Simulation summary

Task: estimate the r2SCAN+SOC result for a neutral In vacancy (site 1 of 5) in Ba2AgIn7 (space group P-4m2) (30-atom cell).
Answer: mean density of states in a window of roughly ±0.4 eV centred on E_F 0.409 states/eV per atom

Task: estimate the HSE06 result for Cu5Ag (space group No. 65) (remark: doubtful: it includes the strain energy of another functional's geometry).
Answer: formation enthalpy 0.1 eV atom⁻¹

Q: What does r2SCAN+D3(BJ) give for a Ca_Ga center (site 1 of 2) in γ-gallium(II) selenide (space group No. 160) (1 in every 14 substituted)?
A: The lattice parameter a is 3.795 Å, the lattice parameter c is 24.31 Å, the mean distance between the dopant and its 4 nearest neighbours is 2.851 Å and the change in average atomic volume is 3.011 %.

Task: estimate the r2SCAN+D3(BJ) result for an atomically thin sheet of HfSTe (space group No. 156) (3 monolayers).
Answer: cleaving energy 0.4 J/m^2

Task: estimate the r²SCAN result for the (110) facet of V3SrO8 (space group No. 12) (film 9.3 angstroms in thickness).
Answer: magnetization M 0.1 μB/atom

Task: estimate the PBEsol result for Zn2SSe (space group No. 122).
Answer: formation enthalpy -0.7 eV atom⁻¹

Q: What does LDA give for an atomically thin sheet of Pb2CaBr6?
A: The EA is 4.0 eV.

Q: What does N12 give for a V_Zr^{0} center in NiCoZr4 (space group No. 97) (24 atoms per supercell)?
A: The mean density of states in a window of roughly ±0.4 eV centred on E_F is 1.245 states/eV per atom.

Task: estimate the r²SCAN result for Al2ZnPdAg8 (space group No. 107) (well-separated dopants).
Answer: lattice parameter a 5.614 Å, lattice parameter c 24.85 Å and minimum distance between the two palladium atoms 5.689 Å

Q: What does rVV10 give for an atomically thin sheet of SnLa2I2 (space group No. 164) (number of layers: 1) (remark: doubtful: the gap is so narrow that the bands may be inverted)?
A: The electron effective mass m* is 0.22 m0.

Q: What does r²SCAN give for the (100) facet of CuAgSr (space group No. 119) (film 8.5 angstroms in thickness)?
A: The mean density of states in a window of roughly ±0.2 eV centred on E_F is 0.501 states/eV per atom.

Task: estimate the r2SCAN+rVV10 result for a Tc_Li^{0} center in TcCa2LiH6 (space group No. 225) (supercell size: 40 atoms, reference: pure elements).
Answer: defect formation energy 2.2 eV

Q: What does PET-OMat-S (machine-learned potential) give for In5PAs3Sb (space group No. 44)?
A: The bulk modulus B_0 is 47 GPa.

Task: estimate the r²SCAN result for a V_Hf^{0} center in Ni2HfAs2 (space group No. 164) (30 atoms per supercell).
Answer: mean outward relaxation of the nearest neighbours around the defect 0.008 Å and maximum displacement of a host atom from its unrelaxed position 0.104 Å

Q: What does HSE06 give for a neutral Te-on-Zr antisite in Zr2N2Te (space group P-3m1) (30-atom cell)?
A: The mean density of states in a window of roughly ±0.4 eV centred on E_F is 0.063 states/eV per atom.

Task: estimate the HSE06 result for the (010) surface of TiTa2Mo (space group Immm) (9.2 Å film).
Answer: mean density of states in a window of roughly ±0.2 eV centred on E_F 0.678 states/eV per atom

Task: estimate the HISS result for Al3AgCo2 (space group No. 123).
Answer: calculated energy band gap 0.0 eV

Q: What does PBEsol give for the (110) surface of MgNi2H3 (space group Cmce) (4.0 Å film)?
A: The mean density of states in a window of roughly ±0.2 eV centred on E_F is 0.308 states/eV per atom.

Q: What does vdW-DF3-opt1 give for the (110) facet of In2ZnLa3 (space group No. 123) (film 10.6 angstroms in thickness)?
A: The mean density of states in a window of roughly ±0.2 eV centred on E_F is 0.917 states/eV per atom.

Q: What does r2SCAN+rVV10 give for Co4Ca2Ge3P (space group No. 99)?
A: The mean density of states in a window of roughly ±0.4 eV centred on E_F is 0.489 states/eV per atom, the near-E_F spin polarization is 14.02 % and the largest local magnetic moment (spin contribution) is 0.550 Bohr magnetons.

Q: What does SevenNet-l3i5 (machine-learned potential) give for a Sc_Mo^{0} center in Fe9Mo2Sc (space group No. 166) (supercell size: 36 atoms, reference: pure elements)?
A: The defect formation energy is -1.0 eV.

Q: What does PBEsol give for a V_Si^{0} center (9-fold site) in Ce5Si3 (space group No. 140) (32 atoms per supercell)?
A: The mean density of states in a window of roughly ±0.4 eV centred on E_F is 3.532 states/eV per atom, the near-E_F spin polarization is 33.15 %, the total magnetization of the cell is 13.44 Bohr magnetons and the largest local magnetic moment (spin contribution) is 0.598 Bohr magnetons.

Q: What does HISS give for the (010) facet of Zn4HgS3Te2 (space group No. 8) (film 6.1 angstroms in thickness)?
A: The ionization potential (IP) is 6.4 eV.

Task: estimate the LDA result for a neutral Bi vacancy in Pd3Bi2S2 (space group I213) (28-atom cell).
Answer: mean density of states in a window of roughly ±0.4 eV centred on E_F 0.311 states/eV per atom